With derived from G0W0 with the Bethe-Salpeter equation (from r2SCAN), we obtain for LaNb₃O₆ (lanthanum niobium oxide) [Cm, #8] a calculated absolute difference between the optical band gap and 2.1 eV of 0.19 eV.